| formula | space group | system | experiment | functional | remark | result |
|---|---|---|---|---|---|---|
| SnO2 | Pnma | - | SnO2 (tetragonal, P42/mnm): formation enthalpy = -577.6 kJ/mol (298.15 K) | PBEsol+D3 | doubtful: it includes the strain energy of another functional's geometry | ΔE_f -1.71 eV atom⁻¹ |
| Mn3Co(110) | Fm-3m | 6.0-Å-thick slab | - | HSE06 hybrid DFT | - | work function φ 3.99 eV |